Calculated properties

PBEsol + non-self-consistent spin-orbit coupling on rescaled r2SCAN geometries run on osmium monosilicide [Pm-3m] (remark: not checked against measurements) finished: ballistic conductance per cross-sectional area of the bulk crystal for [001] transport at room temperature = 0.355 ×10¹⁵ S/m²